First-principles data

| crystal | space group | method | result |
|---|---|---|---|
| CrFeGe | P-62m, No. 189 | DFT (r2SCAN) | net spin moment 0.00 Bohr magnetons per atom |
| LiScSn | F-43m | hybrid DFT (HSE06) | calculated E_gap 0.00 eV |
| Ti3AlP4 | P3m1, No. 156 | r²SCAN+rVV10 | ΔHf -1.11 eV/atom |
| VWO4 | I41md, No. 109 | r²SCAN+U | V/N 10.9 Å³ per atom |
| (10-11) LiSiBO4 surface | R3, No. 146 | DFT (r2SCAN) | E_surf 1.00 J m-2 |
| InGe3N3 | C2/m, No. 12 | DFT (r2SCAN) | ΔHf 0.02 eV/atom |
| (111) spinel Y2MgTe4 surface | - | DFT (r2SCAN) | E_surf 0.53 J m-2 |
| Co6GaGe | Fm-3m, No. 225 | DFT (r2SCAN) | max. atomic moment 1.67 μ_B; spontaneous magnetization 1.20 T; magnitude of the spin polarisation of the Fermi-level density of states 43 %; energy by which FM order is favored over the best competing order 59 meV per magnetic atom |